Calculations on vanadium on the silicon site next to a vacancy on the silicon sublattice in 4H-SiC (4H polytype, charge -2, spin 1/2, on the hexagonal site of Si and the quasi-cubic site of Si, about C1 symmetry, nucleus: V with 4 C at 1.77 to 2.08 Å, part of the defect, 4.38 Å from the atom with the most spin) with HSE06 (remark: not checked against measurements; the ground state is unsure) yield a quadrupole coupling eQVzz/h of ⁵¹V of 8.62 MHz and a field-gradient asymmetry η of 0.47.
Calculations on vanadium at a substitutional site in Ge (at the measured lattice, charge -1, spin 1, about Td symmetry, nucleus: V with 4 Ge at 2.46 to 2.47 Å, part of the defect and with the most spin) with DD-PBE0 on HSE06 geometries (remark: not checked against measurements) yield a quadrupole coupling eQVzz/h of ⁵¹V of 0.00 MHz.